When an O atom (neighbours Ga at 1.89 Å (which has 4 O), Ga at 1.91 Å (4 O), Ga at 1.98 Å (4 O); 1.68 Å from the defect) at an O vacancy (charge +2; the missing O was bonded to 1 In and 2 Ga; nearest metals Ga at 1.6 Å, Ga at 2.1 Å, In at 2.3 Å, In at 3.3 Å and Zn at 3.6 Å) in InGaZnO₄ (amorphous, quench rate = 270 K/ps) (broadening width 1 eV, energies corrected to reproduce the experimental peak in ZnO) is calculated with LAK with a full core hole on r2SCAN geometries (remark: such values missed their lab check; a learned potential made the glass; includes a lasting rearrangement of the glass), the E_onset (O K-edge, σ = 0.25 Mb) is 532.32 eV, the centre of gravity of the oxygen K-edge X-ray absorption spectrum over 528–548 eV is 538.30 eV, the energy position of peak 1 of 2 in the O K-edge X-ray absorption near-edge structure is 535.1 eV and the photon energy of O K-edge absorption peak 2 of 2 is 542.6 eV.
We ran LAK with a full core hole on r2SCAN geometries on an O atom (neighbours Ga at 1.89 Å (which has 6 O), In at 2.23 Å (6 O), In at 2.26 Å (6 O), In at 2.28 Å (4 O); 3.51 Å from the defect) at an O vacancy (charge 0; the missing O was bonded to 2 In and 2 Ga; nearest metals In at 1.7 Å, Ga at 1.7 Å, In at 2.1 Å, Ga at 2.9 Å and Ga at 3.6 Å) in In-Ga-O in the amorphous phase (In:Ga at. ratio 2:1) (broadening width 1 eV, energies corrected to reproduce the experimental peak in ZnO) (remark: such values missed their lab check; a learned potential made the glass; includes a lasting rearrangement of the glass) and found that its E_onset (O K-edge, σ = 0.25 Mb) is 531.74 eV, its centre of gravity of the oxygen K-edge X-ray absorption spectrum over 528–548 eV is 538.41 eV, its energy position of peak 1 of 3 in the O K-edge X-ray absorption near-edge structure is 533.9 eV, its photon energy of O K-edge absorption peak 2 of 3 is 537.8 eV and its E_peak (O K-edge absorption, peak 3 of 3) is 539.7 eV.
We ran r2SCAN with a full core hole on an O atom (neighbours Ga at 1.85 Å (which has 4 O), Ga at 1.92 Å (4 O), Ga at 1.97 Å (4 O); 1.42 Å from the defect) at an O vacancy (charge +2; the missing O was bonded to 3 Ga; nearest metals Ga at 2.0 Å, Ga at 2.2 Å, Ga at 2.2 Å, Ga at 3.1 Å and Ga at 3.6 Å) in Ga-Zn-O in the amorphous phase (Ga:Zn at. ratio 5:1) (broadening width 1 eV, energies corrected to reproduce the experimental peak in ZnO) (remark: such values missed their lab check; a learned potential made the glass) and found that its E_onset (O K-edge, σ = 0.25 Mb) is 532.91 eV, its centre of gravity of the oxygen K-edge X-ray absorption spectrum over 528–548 eV is 538.80 eV, its energy position of peak 1 of 3 in the O K-edge X-ray absorption near-edge structure is 534.4 eV, its photon energy of O K-edge absorption peak 2 of 3 is 539.4 eV and its E_peak (O K-edge absorption, peak 3 of 3) is 541.2 eV.
We ran LAK with a full core hole on r2SCAN geometries on an O atom (neighbours In at 2.22 Å (which has 6 O), In at 2.22 Å (5 O), In at 2.25 Å (6 O), In at 2.29 Å (5 O); 2.43 Å from the defect) at an O vacancy (charge +2; the missing O was bonded to 3 In; nearest metals In at 2.3 Å, In at 2.4 Å, In at 2.4 Å, In at 3.2 Å and In at 3.5 Å) in In-Zn-O in the amorphous phase (In:Zn at. ratio 5:1) (broadening width 1 eV, energies corrected to reproduce the experimental peak in ZnO) (remark: such values missed their lab check; a learned potential made the glass) and found that its E_onset (O K-edge, σ = 0.25 Mb) is 531.17 eV, its centre of gravity of the oxygen K-edge X-ray absorption spectrum over 528–548 eV is 538.20 eV, its energy position of peak 1 of 3 in the O K-edge X-ray absorption near-edge structure is 532.5 eV, its photon energy of O K-edge absorption peak 2 of 3 is 538.6 eV and its E_peak (O K-edge absorption, peak 3 of 3) is 540.7 eV.
When an O atom (of a hydroxyl; neighbours Zn at 2.00 Å (which has 4 O), Zn at 2.11 Å (4 O), Zn at 2.14 Å (4 O); H at 0.972 Å; 0.97 Å from the defect) at interstitial H (charge +1; as a hydroxyl; nearest metals Zn at 2.4 Å, Zn at 2.5 Å, Zn at 2.5 Å, Zn at 2.6 Å and Zn at 2.6 Å) in Ga-Zn-O in the amorphous phase (Ga:Zn at. ratio 1:5) (broadening width 1 eV, energies corrected to reproduce the experimental peak in ZnO) is calculated with LAK with a full core hole on r2SCAN geometries (remark: such values missed their lab check; a learned potential made the glass), the E_onset (O K-edge, σ = 0.25 Mb) is 533.50 eV, the centre of gravity of the oxygen K-edge X-ray absorption spectrum over 528–548 eV is 539.22 eV, the energy position of peak 1 of 4 in the O K-edge X-ray absorption near-edge structure is 535.0 eV, the photon energy of O K-edge absorption peak 2 of 4 is 537.2 eV, the E_peak (O K-edge absorption, peak 3 of 4) is 538.9 eV and the oxygen K-edge absorption peak energy (4th of 4 peaks) is 545.1 eV.
When an O atom (neighbours Ga at 1.87 Å (which has 4 O), Ga at 1.87 Å (4 O), Ga at 1.92 Å (4 O)) in amorphous In-Ga-Zn-O (In:Ga:Zn = 2:3:1) (defect-free quenched configuration #8, spectral broadening 1 eV, measured ZnO peak used as the energy calibration standard) is calculated with r2SCAN with a full core hole (remark: such values missed their lab check; a learned potential made the glass), the E_onset (O K-edge, σ = 0.25 Mb) is 533.12 eV, the centre of gravity of the oxygen K-edge X-ray absorption spectrum over 528–548 eV is 538.84 eV, the energy position of peak 1 of 3 in the O K-edge X-ray absorption near-edge structure is 535.7 eV, the photon energy of O K-edge absorption peak 2 of 3 is 540.1 eV and the E_peak (O K-edge absorption, peak 3 of 3) is 542.5 eV.